When a film of AuI(001) (P42/ncm) on BaZnO2(01-12) (P3121) is calculated with r2SCAN+rVV10, the work of separation (WoS) is 0.362 J m⁻², the closest atomic contact across the interface is 2.62 Å and the interfacial dipole is 0.270 eV.
We ran r2SCAN+rVV10 on a film of Ti2O(01-11) (P-3m1) on Ca3WO6(001) (P21/c) (remark: this method failed a lab check: work of separation) and found that its work of separation (WoS) is 2.51 J m⁻².
When P63/mcm Sc5Si3(10-10) on Ia-3 Sc2O3(110) is calculated with r2SCAN+rVV10 (remark: this method failed a lab check: work of separation), the work of separation (WoS) is 1.87 J m⁻².
We ran r2SCAN+rVV10 with HSE06 band edges on a film of Sc2Se3(001) (Fddd) on KBr(100) (Fm-3m) and found that its VBO (Sc2Se3 relative to KBr) is 2.09 eV and its CBO (Sc2Se3 relative to KBr) is -2.18 eV.
When a film of RbDyO2(0001) (R-3m) on Al4C3(0001) (R-3m) is calculated with r2SCAN+rVV10, the work of separation (WoS) is 0.231 J m⁻², the closest atomic contact across the interface is 3.76 Å and the interfacial dipole is -0.968 eV.
We ran r2SCAN+rVV10 on P63/mmc Os(0001) on Pnma Sb2Se3(100) and found that its closest atomic contact across the interface is 2.44 Å and its interfacial dipole is 0.641 eV.
When the 1L-WSe2/TiN(100) interface is calculated with r2SCAN+rVV10 with HSE06 band edges (remark: this method failed a lab check: a barrier's change between two contacts, against spectra), the n-type SBH is 0.186 eV and the p-type SBH is 1.56 eV.
When a film of Ba3SnO(100) (Pm-3m) on TiN(100) (Fm-3m), fit 2 is calculated with r2SCAN+rVV10, the work of separation (WoS) is 0.946 J m⁻², the closest atomic contact across the interface is 2.90 Å and the work function of Ba3SnO minus that of TiN is -0.174 eV.
We ran r2SCAN+rVV10 with HSE06 band edges on a film of LiOH(001) (P4/nmm) on BiOBr(001) (P4/nmm) and found that its VBO (LiOH relative to BiOBr) is 1.76 eV and its CBO (LiOH relative to BiOBr) is 5.15 eV.
We ran r2SCAN+rVV10 on a film of Y2C3(100) (I-43d) on Ru(10-10) (P63/mmc) and found that its work of separation (WoS) is 3.05 J m⁻², its closest atomic contact across the interface is 2.07 Å and its work function of Y2C3 minus that of Ru is -1.87 eV.
We ran r2SCAN+rVV10 on a film of MgWO4(010) (P2/c) on TeO2(101) (P41212) and found that its work of separation (WoS) is 0.660 J m⁻², its closest atomic contact across the interface is 2.18 Å and its interfacial dipole is 0.450 eV.
When Fm-3m Au(100) on Pm-3m Mg3NF3(100) is calculated with r2SCAN+rVV10 with HSE06 band edges (remark: this method failed a lab check: a barrier's change between two metals on one substrate), the n-type SBH is 2.84 eV and the p-type SBH is 2.64 eV.
When a SrTiO3/NaTaO3 heterostructure on a (001) NaTaO3 substrate is calculated with a dielectric-dependent hybrid+SOC (remark: this method failed a lab check: barrier for electrons), the CBO (NaTaO3 relative to SrTiO3) is 0.350 eV.
We ran r2SCAN+rVV10 on a film of Mo3Al2C(100) (P4132) on TaAs(001) (I41md) and found that its closest atomic contact across the interface is 2.10 Å and its work function of Mo3Al2C minus that of TaAs is -0.0448 eV.
We ran r2SCAN+rVV10 with HSE06 band edges on a film of La2Zr2O7(110) (Fd-3m) on YF3(010) (Pnma) and found that its VBO (La2Zr2O7 relative to YF3) is 3.13 eV and its CBO (La2Zr2O7 relative to YF3) is -1.63 eV.
When a film of Te(10-10) (P3121) on Y2O3(110) (Ia-3) is calculated with r2SCAN+rVV10, the work of separation (WoS) is 0.507 J m⁻², the closest atomic contact across the interface is 2.11 Å and the interfacial dipole is 1.19 eV.
When Er on InGaAs2(001) is calculated with r2SCAN with HSE06 band edges (remark: this method failed a lab check: a barrier's change between two contacts on one III–V crystal; this method failed a lab check: a barrier's change between two nitrides or other such compounds on Si or Ge; 4f levels left out), the n-type SBH is -0.410 eV and the p-type SBH is 0.929 eV.
When a film of Cu2CdSnS4(001) (I-42m) on CaZrO3(010) (Pnma) is calculated with r2SCAN+rVV10 with HSE06 band edges, the VBO (Cu2CdSnS4 relative to CaZrO3) is 1.62 eV and the CBO (Cu2CdSnS4 relative to CaZrO3) is -2.94 eV.
When Ga2Ca5As6 [No. 55] is calculated with DFT-HSE06, the calculated Eg (direct) is 0.70 eV and the calculated band gap with SOC is 0.69 eV.
When CdS(0001) covered by Be is calculated with r2SCAN with HSE06 band edges (remark: this method failed a lab check: a barrier's change between two contacts on one III–V crystal; this method failed a lab check: a barrier's change between two nitrides or other such compounds on Si or Ge), the n-type SBH is -0.223 eV and the p-type SBH is 2.39 eV.
We ran r2SCAN+rVV10 with HSE06 band edges on a film of Ge(111) (Fd-3m) on CaH2(001) (Pnma) and found that its VBO (Ge relative to CaH2) is 1.56 eV and its CBO (Ge relative to CaH2) is -1.90 eV.
When a film of In2O3(100) (Ia-3) on BaSe3(001) (P-421m) is calculated with r2SCAN+rVV10 with HSE06 band edges, the VBO (In2O3 relative to BaSe3) is -1.51 eV and the CBO (In2O3 relative to BaSe3) is -0.763 eV.
When Sc3GaN [Pm-3m] is calculated with DFT-r2SCAN, the enthalpy of formation is -1.29 eV per atom.
We ran r2SCAN+rVV10 with HSE06 band edges on monolayer LaOBr stacked on monolayer SbI3 (remark: this method failed a lab check: barrier for holes) and found that its VBO (SbI3 relative to LaOBr) is 1.46 eV.